Calculated properties

Q: What does r2SCAN+rVV10 give for the (10-13) facet of Cu3Sn2Sb [P63/mmc]?
A: The surface energy is 1.0 J/m².

Q: What does PBEsol give for the (010) facet of Li2Zn2InGa5As8 [Pmm2]?
A: The surface energy is 0.6 J/m².

Q: What does r2SCAN+rVV10 give for the (110) facet of Cs2Te2S [Cc]?
A: The surface energy is 0.2 J/m².

Task: estimate the r2SCAN result for the (211) surface of ThMnB4 [Pbam].
Answer: surface energy 2.0 J/m²

Q: What does r2SCAN give for the (0001) surface of MoAs2Te2 [P3m1]?
A: The surface energy is 0.0 J/m².

Task: estimate the r2SCAN result for the (010) surface of Y7ZrW4N16 [P-1] (remark: may be polar).
Answer: surface energy 1.3 J/m²

Q: What does r2SCAN+rVV10 give for the (101) facet of ThGe4S6 [P-1]?
A: The surface energy is 0.2 J/m².

Q: What does r2SCAN give for the (10-11) facet of Ca2Rh3In [R-3m]?
A: The surface energy is 1.3 J/m².

Task: estimate the r2SCAN result for the (011) facet of La13Bi11O24Se12 [Amm2].
Answer: surface energy 0.8 J/m²

Task: estimate the PBEsol result for the (001) facet of TiTa2Re2 [I4/mmm].
Answer: surface energy 3.1 J/m²

Task: estimate the r2SCAN+rVV10 result for the (001) facet of BPH4 [Pmma].
Answer: surface energy 0.1 J/m²

Q: What does r2SCAN give for the (100) facet of Ca3AlSb3 [Pnma]?
A: The surface energy is 0.5 J/m².

Q: What does r2SCAN give for the (31-40) facet of Ba3MgTe2S3 [P63/m]?
A: The surface energy is 0.3 J/m².

Q: What does r2SCAN give for the (10-10) facet of NaI [P63/mmc]?
A: The surface energy is 0.1 J/m².

Task: estimate the r2SCAN+rVV10 result for the (310) surface of NdHf3S6 [Cmcm].
Answer: surface energy 0.8 J/m²

Task: estimate the r2SCAN result for the (112) facet of TaMo [Imma].
Answer: surface energy 2.9 J/m²